First-principles data

We ran WC on ZrCo6Si5Ge (space group P6mm) and found that its formation energy per atom is -0.62 eV per atom.
We ran r2SCAN on MnPd2Li (space group Fm-3m) (remark: doubtful: it includes the strain energy of another functional's geometry) and found that its formation energy per atom is -0.48 eV per atom.
We ran PET-OMat-S (machine-learned potential) on NbS₄Se₄TaW₂ (space group P-6m2) (remark: doubtful: it includes the strain energy of another functional's geometry) and found that its formation energy per atom is -0.78 eV per atom.
We ran revPBE on Al₃RuTi₂ (space group I-4m2) (remark: doubtful: it includes the strain energy of another functional's geometry) and found that its formation energy per atom is -0.46 eV per atom.